Computed values

Q: What does optPBE-vdW give for RhNiCo2Ru2 in No. 25?
A: The density of states within about 0.4 eV of the Fermi level is 1.350 states/eV per atom, the spin polarisation near the Fermi level is -18.62 % and the largest spin moment on one atom is 1.491 μB.

Q: What does r²SCAN+SOC give for Ag2Ta5Hf in No. 115?
A: The density of states within about 0.4 eV of the Fermi level is 0.953 states/eV per atom.

Q: What does PBEsol give for Ca3Pt4Zn7 in P-1?
A: The density of states within about 0.4 eV of the Fermi level is 0.384 states/eV per atom.

Q: What does r²SCAN give for Cd at the Al position (site 1 of 3) in Al6CuRu7 in No. 123 (16.7% Cd)?
A: The density of states within about 0.4 eV of the Fermi level is 0.930 states/eV per atom.

Task: estimate the HSE12s result for the neutral B interstitial in Bi3Sn3Cu4Au2 in No. 156 (36-atom cell).
Answer: density of states within about 0.4 eV of the Fermi level 0.322 states/eV per atom

Q: What does r²SCAN give for W at the Hf position in hexagonal hafnium diboride (1 in 8)?
A: The density of states within about 0.4 eV of the Fermi level is 0.153 states/eV per atom.

Q: What does r²SCAN give for OsTiSr2O6 in No. 225?
A: The density of states within about 0.4 eV of the Fermi level is 0.473 states/eV per atom.

Task: estimate the HSE06 result for Cd at the Zn position in Zn4PdHf in No. 191 (1 in 24).
Answer: density of states within about 0.4 eV of the Fermi level 0.260 states/eV per atom

Task: estimate the rVV10 result for Sc substituting for W (next to 6 Se) in TaWSSe3 in P3m1 (1 in 6).
Answer: density of states within about 0.4 eV of the Fermi level 0.503 states/eV per atom

Q: What does LDA give for In at the Pt position in 1T-platinum(IV) selenide (1 in 9)?
A: The density of states within about 0.4 eV of the Fermi level is 0.277 states/eV per atom.

Q: What does r²SCAN give for Ag at the Au position in Au2Ni in No. 139 (1 in 18)?
A: The density of states within about 0.4 eV of the Fermi level is 1.136 states/eV per atom.

Task: estimate the HSE06 result for Ga7Fe5Zr in No. 5.
Answer: density of states within about 0.4 eV of the Fermi level 0.299 states/eV per atom, spin polarisation near the Fermi level -22.91 % and largest spin moment on one atom 2.980 μB

Task: estimate the r²SCAN result for Ni4CaO8 in No. 166.
Answer: density of states within about 0.4 eV of the Fermi level 0.291 states/eV per atom, spin polarisation near the Fermi level 13.22 % and largest spin moment on one atom 1.685 μB

Q: What does SCAN+rVV10 give for Zr at the Ti position (site 2 of 3) in Ti6HfSiC4 in No. 187 (1 in 24)?
A: The density of states within about 0.4 eV of the Fermi level is 0.433 states/eV per atom.

Task: estimate the MS1 result for Ca2Ir2Ga in Immm.
Answer: density of states within about 0.4 eV of the Fermi level 0.483 states/eV per atom

Q: What does HSE12s give for Y at the Zr position in In5IrZr in No. 123 (1 in 4)?
A: The density of states within about 0.4 eV of the Fermi level is 0.334 states/eV per atom.

Task: estimate the r²SCAN result for a neutral vacant Ag site (site 4 of 5) in Sn3Ag12Mg in No. 123 (32-atom cell).
Answer: density of states within about 0.4 eV of the Fermi level 0.317 states/eV per atom

Q: What does PBEsol give for WNbGe2Si2 in No. 99?
A: The density of states within about 0.4 eV of the Fermi level is 0.270 states/eV per atom.

Task: estimate the HSE06 result for Sn at the Mg position in Cu2ScMg in No. 225 (1 in 8).
Answer: density of states within about 0.4 eV of the Fermi level 0.475 states/eV per atom

Task: estimate the HSE06 result for GaZn3Pt4Ca2 in No. 115.
Answer: density of states within about 0.4 eV of the Fermi level 0.268 states/eV per atom

Q: What does HSE06 give for a neutral vacant Pd site (site 5 of 7) in In3Pd13 in No. 38 (32-atom cell)?
A: The density of states within about 0.4 eV of the Fermi level is 0.456 states/eV per atom.

Q: What does PBEsol give for neutral Ge on the Si site (site 1 of 5) in ordered RuGe0.125Si0.875 in No. 123 (32-atom cell)?
A: The density of states within about 0.4 eV of the Fermi level is 0.172 states/eV per atom.

Task: estimate the PBEsol result for neutral Pd on the Mn site in Pd3Mn in No. 194 (24-atom cell).
Answer: density of states within about 0.4 eV of the Fermi level 1.131 states/eV per atom, spin polarisation near the Fermi level 10.17 %, net spin moment of the cell 24.74 μB and largest spin moment on one atom 3.961 μB

Task: estimate the HSE06 result for I at the Te position in Hf5Te4 in No. 87 (1 in 12).
Answer: density of states within about 0.4 eV of the Fermi level 0.431 states/eV per atom